1. orthorhombic Ga4Au3Sr2Si2 in Cmmm: r2SCAN meta-GGA shortest Si–Si distance 2.45 Å, Au–Si nearest-neighbor distance 2.46 Å, Au–Ga nearest-neighbor distance 2.61 Å, Sr–Au nearest-neighbor distance 3.31 Å
2. monoclinic ordered Hf0.5Ti0.5Pd2 in C2/m: r2SCAN meta-GGA Ti–Pd nearest-neighbor distance 2.68 Å, Hf–Pd nearest-neighbor distance 2.77 Å
3. cubic AgPtZrMg in F-43m: r2SCAN meta-GGA Mg–Ag nearest-neighbor distance 2.86 Å, Mg–Pt nearest-neighbor distance 2.86 Å, Zr–Pt nearest-neighbor distance 2.86 Å
4. orthorhombic Ta2Ag2SrO7 in Immm: r2SCAN meta-GGA Ta–O nearest-neighbor distance 1.90 Å, Ag–O nearest-neighbor distance 2.35 Å, Sr–O nearest-neighbor distance 2.72 Å
5. triclinic C28H34CdN6O10 in P-1: r2SCAN+rVV10 H–O nearest-neighbor distance 0.98 Å, N–H nearest-neighbor distance 1.03 Å, H–C nearest-neighbor distance 1.08 Å, C–O nearest-neighbor distance 1.22 Å, N–C nearest-neighbor distance 1.33 Å, shortest C–C distance 1.38 Å
6. monoclinic Al4Mo3Si2 in C2: r2SCAN meta-GGA Mo–Si nearest-neighbor distance 2.55 Å, Al–Si nearest-neighbor distance 2.56 Å, Mo–Al nearest-neighbor distance 2.58 Å, shortest Al–Al distance 2.59 Å
7. monoclinic Y2CeRb3O6 in C2/m: r2SCAN+U Y–O nearest-neighbor distance 2.32 Å, Ce–O nearest-neighbor distance 2.42 Å, Rb–O nearest-neighbor distance 2.88 Å
8. tetragonal CuIr3Mg4 in I4/mmm: r2SCAN meta-GGA Mg–Ir nearest-neighbor distance 2.66 Å, Mg–Cu nearest-neighbor distance 2.69 Å
9. K5HCl4 in Immm: r2SCAN+rVV10 K–H nearest-neighbor distance 2.93 Å, K–Cl nearest-neighbor distance 3.06 Å
10. tetragonal Ca3Cs4H10 in I4/mmm: r2SCAN meta-GGA Ca–H nearest-neighbor distance 2.29 Å, Cs–H nearest-neighbor distance 3.16 Å
11. RbBePO4 in Pna21: r2SCAN meta-GGA P–O nearest-neighbor distance 1.52 Å, Be–O nearest-neighbor distance 1.61 Å, Rb–O nearest-neighbor distance 2.87 Å
12. LiTl2BiBr6 in P21/c: r2SCAN+rVV10 Li–Br nearest-neighbor distance 2.71 Å, Bi–Br nearest-neighbor distance 2.86 Å, Tl–Br nearest-neighbor distance 3.29 Å
13. monoclinic Ga3V2Ti4 in C2/m: r2SCAN meta-GGA Ti–Ga nearest-neighbor distance 2.66 Å, shortest V–V distance 2.66 Å
14. K3NbBr2Cl6 in C2/m: r2SCAN+rVV10 Nb–Cl nearest-neighbor distance 2.35 Å, K–Br nearest-neighbor distance 3.13 Å
15. orthorhombic Cu2SnS3 (dicopper tin trisulfide) in Cmc2_1: r2SCAN meta-GGA Cu–S nearest-neighbor distance 2.29 Å, Sn–S nearest-neighbor distance 2.40 Å
16. monoclinic Mn3(AsO4)2 (manganese(II) arsenate) in P2_1/c: r2SCAN+U As–O nearest-neighbor distance 1.68 Å, Mn–O nearest-neighbor distance 1.99 Å